DFT results

Q: What does r2SCAN meta-GGA give for sulfur substituting for selenium (S_Se) in Hf4AlC2Se (space group P-6m2) (substitution level 1/4)?
A: The density of states within about 0.4 eV of the Fermi energy is 0.229 states/eV per atom.

Task: estimate the HSE06 hybrid DFT result for Ca2Pd2Si (space group Fdd2).
Answer: density of states within about 0.4 eV of the Fermi energy 0.277 states/eV per atom

Task: estimate the r2SCAN meta-GGA result for rock-salt InAs (space group Fm-3m) (remark: doubtful).
Answer: density of states within about 0.4 eV of the Fermi energy 0.416 states/eV per atom

Task: estimate the DFT (PBEsol) result for ZrTaW14 (space group Cmmm).
Answer: density of states within about 0.4 eV of the Fermi energy 0.418 states/eV per atom

Task: estimate the DFT (PBEsol) result for Au substituting for W in WP2 (space group Cmc21) (8.33% Au) (remark: doubtful: the average over energy may be far from the value at the Fermi level itself, and can even change the other way).
Answer: density of states within about 0.4 eV of the Fermi energy 0.232 states/eV per atom

Q: What does DFT (PBEsol) give for a neutral magnesium vacancy (V_Mg) in BaMgAuAg (space group R3m) (32-atom supercell)?
A: The density of states within about 0.4 eV of the Fermi energy is 0.481 states/eV per atom.

Q: What does optPBE-vdW give for C substituting for B in Pt3B (space group P6322) (1 in 6)?
A: The density of states within about 0.4 eV of the Fermi energy is 0.454 states/eV per atom.

Q: What does HISS give for Sn substituting for Bi in YAuBi2 (space group P4/mmm) (1 in 16)?
A: The density of states within about 0.4 eV of the Fermi energy is 0.390 states/eV per atom.

Q: What does SG4 give for a neutral tin vacancy (V_Sn) in Ag2SnBiTe4 (space group P2/m) (32-atom supercell)?
A: The density of states within about 0.4 eV of the Fermi energy is 0.454 states/eV per atom.

Q: What does r2SCAN meta-GGA give for a neutral silicon vacancy (V_Si) (10-fold site) in Mn6B2Si (space group Immm) (36-atom supercell)?
A: The density of states within about 0.4 eV of the Fermi energy is 0.716 states/eV per atom, the degree of spin polarisation around EF is 21.34 %, the M_tot per cell is 43.17 μB and the maximum site-projected spin moment is 2.416 μB.

Task: estimate the DFT (PBEsol) result for a neutral Ga vacancy (7-fold site) in BaCo2Ga3 (space group Cmcm) (24-atom cell).
Answer: density of states within about 0.4 eV of the Fermi energy 0.846 states/eV per atom, degree of spin polarisation around EF -1.46 %, M_tot per cell 0.365 μB and maximum site-projected spin moment 0.634 μB

Task: estimate the rVV10 result for a neutral tungsten vacancy (V_W) (next to 4 S and 2 Se) in TaW3S7Se (space group Pm) (24-atom supercell).
Answer: density of states within about 0.4 eV of the Fermi energy 0.423 states/eV per atom

Task: estimate the HSE06 hybrid DFT result for indium substituting for palladium (In_Pd) in ScZr2PdCu2Al3 (space group Amm2) (substitution level 1/4).
Answer: density of states within about 0.4 eV of the Fermi energy 0.456 states/eV per atom

Task: estimate the r2SCAN meta-GGA result for tungsten substituting for calcium (W_Ca) in CaYPd4In2 (space group P-6m2) (substitution level 1/4).
Answer: density of states within about 0.4 eV of the Fermi energy 0.520 states/eV per atom

Task: estimate the AM05 result for Fe2Al3Si (space group Fd-3m).
Answer: density of states within about 0.4 eV of the Fermi energy 0.597 states/eV per atom

Q: What does GFN1-xTB (tight binding) give for a neutral sulfur vacancy (V_S) (next to 2 Ti and 1 W) in Ti2WMoS8 (space group Pmm2) (24-atom supercell) (remark: doubtful: it relaxed to a cell whose proportions differ from the given one's by over 8%)?
A: The density of states within about 0.4 eV of the Fermi energy is 0.736 states/eV per atom.

Task: estimate the DFT-LDA result for arsenic substituting for iron (As_Fe) in FeSn2 (space group Fmmm) (substitution level 1/12).
Answer: density of states within about 0.4 eV of the Fermi energy 0.749 states/eV per atom, degree of spin polarisation around EF 1.26 %, M_tot per cell 1.497 μB and maximum site-projected spin moment 1.811 μB

Task: estimate the HSE06 hybrid DFT result for palladium substituting for nickel (Pd_Ni) in Ni3C (space group P6322) (substitution level 1/18).
Answer: density of states within about 0.4 eV of the Fermi energy 0.386 states/eV per atom

Q: What does DFT (PBEsol) give for Ir substituting for Co (8-fold site) in FeCo4Ga3 (space group R-3m) (1 in 16)?
A: The density of states within about 0.4 eV of the Fermi energy is 0.572 states/eV per atom, the degree of spin polarisation around EF is 0.42 %, the M_tot per cell is 20.67 μB and the maximum site-projected spin moment is 2.803 μB.

Q: What does optB86b-vdW give for CuAl2-type FeGe2?
A: The density of states within about 0.4 eV of the Fermi energy is 0.558 states/eV per atom, the degree of spin polarisation around EF is -24.29 % and the maximum site-projected spin moment is 1.302 μB.
Experimentally, FeGe2 (I4/mcm) has an ordered moment of 1 μB (for Fe, 4.2 K, approximate).

Q: What does HSE06 hybrid DFT give for gallium substituting for silicon (Ga_Si) (next to 8 Nb and 2 Si) in TaNb4Si3 (space group C2/c) (substitution level 1/12)?
A: The density of states within about 0.4 eV of the Fermi energy is 0.412 states/eV per atom.

Q: What does OFR2 give for a neutral B interstitial in Hf2AgCu (space group P4mm) (32-atom cell)?
A: The density of states within about 0.4 eV of the Fermi energy is 0.477 states/eV per atom.

Task: estimate the vdW-DF-C09 result for a neutral vanadium-on-gold antisite defect in V3Au2 (space group I4/mmm) (25-atom supercell).
Answer: density of states within about 0.4 eV of the Fermi energy 0.920 states/eV per atom, degree of spin polarisation around EF 0.51 %, M_tot per cell 2.203 μB and maximum site-projected spin moment 1.526 μB

Q: What does r2SCAN meta-GGA give for Mn2FeNiGe2 (space group Amm2)?
A: The density of states within about 0.4 eV of the Fermi energy is 0.517 states/eV per atom, the degree of spin polarisation around EF is -22.99 % and the maximum site-projected spin moment is 3.605 μB.